DFT results

Within HSE06, a (100)-oriented surface of monoclinic ordered In0.4Ga0.4Al0.2N (C2) (7.4 Å film) is found to have a calculated smallest direct gap of 1.365 eV.
orthorhombic cadmium telluride (CdTe) (Pnma) was studied in HSE06, where its calculated smallest direct gap equals 1.698 eV. When CdTe (F-43m) is measured, the band gap is 1.45 eV (bulk).
A (11-20)-oriented surface of rhombohedral SrBiO3 (R-3) (9.1 Å film) was studied in HSE06, where its calculated smallest direct gap equals 2.311 eV.
Lu4Hf3O12 (P-1) was studied in HSE06, where its calculated smallest direct gap equals 6.178 eV.
A sheet of HfSeHBr (R3m) (2 layers) was studied in HISS+SOC, where its calculated smallest direct gap equals 1.848 eV and its directional harmonic mean hole mass ⟨1/mh*⟩⁻¹ equals 0.468 m₀.
A (110)-oriented surface of tetragonal ordered PbS0.25Se0.5Te0.25 (P4/mmm) (15.4 Å film) was studied in r2SCAN, where its calculated smallest direct gap equals 0.678 eV.
Within HSE06, a (11-20)-oriented surface of trigonal CsCaSbCl6 (P312) (3.5 Å film) is found to have a calculated smallest direct gap of 3.369 eV.
A (010)-oriented surface of rhombohedral ordered Cd0.8Hg0.2S0.6Se0.4 (R3m) (4.2 Å film) was studied in HLE16, where its calculated smallest direct gap equals 2.756 eV.
A (010)-oriented surface of monoclinic ordered In0.2Ga0.8P0.8As0.2 (Cm) (7.9 Å film) was studied in HSE06, where its calculated smallest direct gap equals 2.121 eV.
A (010)-oriented surface of monoclinic iridium diphosphide (IrP2) (P21/c) (5.8 Å film) was studied in r2SCAN+D3(BJ)-ATM, where its calculated smallest direct gap equals 0.881 eV.
A (100)-oriented surface of tetragonal YAuO (P4/nmm) (7.6 Å film) was studied in r2SCAN, where its calculated smallest direct gap equals 0.974 eV.
A (11-20)-oriented surface of rhombohedral KNCO (R3m) (10.4 Å film) was studied in HSE06, where its calculated smallest direct gap equals 5.518 eV.
A nanosheet of orthorhombic ordered W0.5Mo0.5S0.5Se1.5 (Pmc21) (3 layers) was studied in TASK, where its calculated smallest direct gap equals 1.225 eV.
trigonal LiCaGaF6 (P312) was studied in sX-LDA, where its calculated smallest direct gap equals 9.274 eV.
A (100)-oriented surface of orthorhombic FrGaP (Immm) (3.9 Å film) was studied in HSE06, where its calculated smallest direct gap equals 2.179 eV.
The (11-20) surface of Mg4ZnSe5 (R3m) (8.3 Å film) was studied in HSE06, where its calculated smallest direct gap equals 3.505 eV.
Within HISS, a (100)-oriented surface of tetragonal ordered HgSn0.5Si0.5As2 (I-4) (6.0 Å film) is found to have a calculated smallest direct gap of 1.779 eV.
The (010) surface of SrAu2SnS4 (I222) (19.0 Å film) was studied in HSE06, where its calculated smallest direct gap equals 2.059 eV.
Within r2SCAN, a sheet of Ga4Se3S (Cm) (1 layer) is found to have a calculated smallest direct gap of 2.655 eV.
A (010)-oriented surface of monoclinic Fr2Tl3I5 (C2/m) (7.6 Å film) was studied in HSEsol, where its calculated smallest direct gap equals 3.314 eV.
monoclinic Cs2In2As2O (C2/m) was studied in HSEsol, where its calculated smallest direct gap equals 1.562 eV.
Within HSEsol, a nanosheet of orthorhombic ordered ZrS0.5Se1.5 (Pmn21) (1 layer) is found to have a calculated smallest direct gap of 1.266 eV.
monoclinic ordered MoSSe0.5Te0.5 (C2/m) was studied in optB86b-vdW, where its calculated smallest direct gap equals 1.284 eV.
A nanosheet of orthorhombic ordered In0.5Ga0.5Se (Pmma) (1 layer) was studied in HSE06+D3, where its calculated smallest direct gap equals 2.613 eV and its directional harmonic mean hole mass ⟨1/mh*⟩⁻¹ equals 2.852 m₀.
The (11-20) surface of LiBa2AgP2 (P-6m2) (8.9 Å film) was studied in PBEsol, where its calculated smallest direct gap equals 0.778 eV.
A (010)-oriented surface of orthorhombic copper indium sulfide (CuInS2) (Pnma) (9.5 Å film) was studied in BLYP, where its calculated smallest direct gap equals 0.539 eV. In experiments on bulk CuInS2 (chalcopyrite, I-42d), the band gap is 1.53 eV.
Within HISS+SOC, rhombohedral ordered Mg0.5Cd0.5Se0.5Te0.5 (R3m) is found to have a calculated smallest direct gap of 1.829 eV and a directional harmonic mean hole mass ⟨1/mh*⟩⁻¹ of 0.284 m₀.
The (101) surface of LiLuS2 (I41/amd) (9.5 Å film) was studied in HSE06, where its calculated smallest direct gap equals 3.661 eV.
monoclinic BaAgBiS3 (P21/m) was studied in HSE12, where its calculated smallest direct gap equals 2.178 eV.
The (010) surface of Tl2HfSe3 (P21/m) (5.9 Å film) was studied in BLYP, where its calculated smallest direct gap equals 1.544 eV.
Within HISS, a (110)-oriented surface of tetragonal lithium gallium oxide (LiGaO2) (I-42d) (4.7 Å film) is found to have a calculated smallest direct gap of 5.080 eV. Experimentally, bulk LiGaO2 (Pna21) has a band gap of 5.2 eV.
Within sX-LDA, trigonal LaAuAsH (P3m1) is found to have a calculated smallest direct gap of 0.625 eV.